- La2Rh9B6 [P6/mmm]: r2SCAN CIE L* 73, a* 1, b* 7, C* value in CIELAB color space 7
- FrTaTeO6 [P312]: r2SCAN electron DOS effective mass 0.94 m0, effective density of states at the conduction band edge at 300 K 2.3e+19 cm⁻³, energy separation between the two lowest conduction bands 2.52 eV, effective mass of holes 2.1 m0, hole density-of-states effective mass 2.1 m0, N_V (300 K) 7.9e+19 cm⁻³